First-principles data

PBE+D3 predicts that sphalerite (zinc sulfide) (uniaxial strain ε = +0.75% along [111]) has a strain-induced change in total energy of 0.476 meV/atom and a tension-positive uniaxial stress of 1.011 GPa.
PBE gives 2H-silicon carbide (P63mc, No. 186) (biaxially strained by +2% in the (0001) plane) a strain-induced change in total energy of 13.87 meV/atom and a direction-averaged in-plane stress σ_ip (positive for tension) of 10.75 GPa.
LAK predicts that hexagonal La2O3 (P-3m1) (-3.6% uniaxial strain along [0001], other dimensions held) has a strain-induced change in total energy of 10.56 meV/atom and a tension-positive uniaxial stress of -5.024 GPa.
PET-OMAD-S+D3(BJ) (machine-learned potential) gives zinc-blende BeSe (F-43m) (-1.5% uniaxial strain along [111]) a strain-induced change in total energy of 1.934 meV/atom and a tension-positive uniaxial stress of -2.490 GPa.
MACE-MPA-0 (machine-learned potential) predicts that HfSiC2 (R3m) (+1% biaxial strain in the (0001) plane, other dimensions held) has a strain-induced change in total energy of 2.506 meV/atom and a direction-averaged in-plane stress σ_ip (positive for tension) of 2.875 GPa.
TPSS predicts that ordered Si0.5Sn0.5 (P-6m2, No. 187) (-2.4% (0001) biaxial strain, out-of-plane dimension fixed) has a strain-induced change in total energy of 15.71 meV/atom and a direction-averaged in-plane stress σ_ip (positive for tension) of -3.994 GPa.
PW91 predicts that ordered In0.5Ga0.5N (P-4m2, No. 115) (uniaxial strain ε = -1.2% along [001]) has a strain-induced change in total energy of 0.747 meV/atom and a tension-positive uniaxial stress of -1.374 GPa.
GFN1-xTB (tight binding) gives zinc-blende BP (F-43m) (-1% uniaxial strain along [110]) a strain-induced change in total energy of 1.244 meV/atom and a tension-positive uniaxial stress of -3.375 GPa.
PET-MAD-S 1.6+D3(BJ) (machine-learned potential) predicts that ordered In0.5Al0.5P0.5As0.5 (P3m1, No. 156) (biaxially strained by +0.75% in the (0001) plane) has a strain-induced change in total energy of 1.275 meV/atom and a direction-averaged in-plane stress σ_ip (positive for tension) of 1.127 GPa.
MACE-MPA-0 (machine-learned potential) predicts that In (I4/mmm) (+1.2% uniaxial strain along [100]) (remark: doubtful) has a strain-induced change in total energy of 0.096 meV/atom and a tension-positive uniaxial stress of 0.094 GPa.
PBEsol predicts that CaMg2As2 (P-3m1, No. 164) (biaxially strained by +0.75% in the (0001) plane) has a strain-induced change in total energy of 0.964 meV/atom and a direction-averaged in-plane stress σ_ip (positive for tension) of 0.918 GPa.
MACE-MPA-0 (machine-learned potential) gives Ti2CGe MAX phase (P63/mmc) (-1.5% uniaxial strain along [0001]) a strain-induced change in total energy of 1.530 meV/atom and a tension-positive uniaxial stress of -2.456 GPa.
PBEsol gives Al3P2Sb (I-4m2) (+0.8% biaxial strain in the (001) plane) a strain-induced change in total energy of 0.939 meV/atom and a direction-averaged in-plane stress σ_ip (positive for tension) of 0.832 GPa.
LDA gives BeZnSeTe (P3m1, No. 156) (biaxially strained by +0.75% in the (0001) plane) a strain-induced change in total energy of 0.899 meV/atom and a direction-averaged in-plane stress σ_ip (positive for tension) of 1.095 GPa.
PBEsol gives griceite (lithium fluoride) (biaxially strained by -2% in the (111) plane) a strain-induced change in total energy of 4.613 meV/atom and a direction-averaged in-plane stress σ_ip (positive for tension) of -3.844 GPa.
PBE+D3 gives wurtzite gallium nitride (P63mc, No. 186) (+1.6% (11-20) biaxial strain, out-of-plane dimension fixed) a strain-induced change in total energy of 7.549 meV/atom and a direction-averaged in-plane stress σ_ip (positive for tension) of 6.485 GPa.
MACE-MPA-0 (machine-learned potential) gives zinc blende aluminum phosphide (F-43m, No. 216) (+3.6% [110]/[001] shear strain) a strain-induced change in total energy of 5.248 meV/atom and a stress in shear of 2.250 GPa.
PET-MAD-S 1.6+D3(BJ) (machine-learned potential) gives zinc blende ZnO (uniaxial strain ε = -1% along [001]) a strain-induced change in total energy of 0.197 meV/atom and a tension-positive uniaxial stress of -0.495 GPa.
PBEsol predicts that rock-salt NaCl (Fm-3m) (+0.8% uniaxial strain along [110]) has a strain-induced change in total energy of 0.062 meV/atom and a tension-positive uniaxial stress of 0.278 GPa.
PBEsol gives ordered Ge0.75Si0.25 (P3m1, No. 156) (-4.5% (0001) biaxial strain, out-of-plane dimension fixed) a strain-induced change in total energy of 60.07 meV/atom and a direction-averaged in-plane stress σ_ip (positive for tension) of -10.68 GPa.
PBE gives α-GeTe (R3m) (-1% biaxial strain in the (0001) plane) a strain-induced change in total energy of 1.573 meV/atom and a direction-averaged in-plane stress σ_ip (positive for tension) of -0.903 GPa.
LDA gives calcite-type magnesium carbonate (+1.6% (10-10) biaxial strain, out-of-plane dimension fixed) a strain-induced change in total energy of 3.981 meV/atom and a direction-averaged in-plane stress σ_ip (positive for tension) of 4.123 GPa.
SCAN predicts that BaHgO2 (R-3m, No. 166) (-1.5% (0001) biaxial strain, out-of-plane dimension fixed) has a strain-induced change in total energy of 3.596 meV/atom and a direction-averaged in-plane stress σ_ip (positive for tension) of -1.513 GPa.
r2SCAN predicts that magnesium germanium nitride (MgGeN2) (P3m1, No. 156) (biaxially strained by -1.5% in the (0001) plane) has a strain-induced change in total energy of 6.304 meV/atom and a direction-averaged in-plane stress σ_ip (positive for tension) of -5.550 GPa.